[HSE06+SOC] Ba₂Cu₂S₃ (C2/m, no. 12): ratio of electrical conductivity to relaxation time along the highest-conductivity axis at 900 K without doping = 0.0012 ×10¹⁸ per Ω m s, undoped σ/τ along the second-best conducting axis at 900 K = 0.00097 ×10¹⁸ per Ω m s, undoped electrical conductivity normalised by relaxation time τ (third principal axis, 900 K) = 0.00074 ×10¹⁸ per Ω m s
[r²SCAN+SOC] Ba₃SrNb₂O₉ (P3̄m1, no. 164), p-type carriers: Seebeck coefficient at 900 K and a carrier concentration of 1e+18 cm⁻³ = 866 μV/K, Seebeck coefficient at 900 K and a carrier concentration of 1e+19 cm⁻³ = 667 μV/K, Seebeck coefficient at 900 K and a carrier concentration of 1e+20 cm⁻³ = 469 μV/K, Seebeck coefficient at 900 K and a carrier concentration of 1e+21 cm⁻³ = 271 μV/K
[r²SCAN and r²SCAN+rVV10] monoclinic GeP (C2/m): high-frequency relative permittivity = 11.2, ε_ionic = 0.98, index of refraction (n) = 3.35, birefringence Δn = 0.227, sub-gap reflectivity R = 0.292, electronic dipole polarizability = 7.90 Å³ per formula unit
[r²SCAN+rVV10] 2H-WTe₂ (remark: without LO-TO splitting): ω_max(Γ) = 247 cm⁻¹
[r2SCAN] DyNi₂B₂C (I4/mmm, no. 139): energy below which phonons contribute half of the electrical resistivity at 77 K = 14 meV
[r²SCAN+rVV10] RbAuBr2Cl2 (C2/c): volume per atom = 30 Å3/atom
[r²SCAN+rVV10 and r²SCAN] Ba₄PdP₂ (I4̄2d, no. 122): longitudinal piezoelectric e constant maximised over direction = 0.04 C/m2, piezoelectric coefficient d33 maximized over crystal orientation = 1.7 pC/N, maximum shear piezoelectric charge constant = 19.4 pC/N, hydrostatic piezoelectric strain coefficient (magnitude) = 0.0 pC/N, maximum longitudinal g coefficient = 7.0 mV m/N, (k_t²)_max = 0.0 %
[r²SCAN+rVV10] WSeS (P-6m2): directionally averaged linear thermal expansion coefficient αL at 100 K = 4.7 ppm/°C, directionally averaged linear thermal expansion coefficient αL at 200 K = 6.6 ppm/°C, directionally averaged linear thermal expansion coefficient αL at 300 K = 7.2 ppm/°C, directionally averaged linear thermal expansion coefficient αL at 400 K = 7.5 ppm/°C, directionally averaged linear thermal expansion coefficient αL at 500 K = 7.6 ppm/°C, directionally averaged linear thermal expansion coefficient αL at 700 K = 7.7 ppm/°C